DFT results

Calculations on Fe<sub>8</sub>Al [R-3] with r2SCAN yield a weighted surface energy of the Wulff shape of 2.46 J/m^2, a flatness of the equilibrium crystal shape of 1, a Wulff shape elongation of 1.01, a particle sphericity from the Wulff construction of 0.97 and a formation energy of a 5 nm nanoparticle of 0.134 eV/atom.

With r2SCAN, we obtain for the (101) BaCe<sub>2</sub>O<sub>4</sub> surface [Pnma] a specific surface energy of 0.93 J/m^2.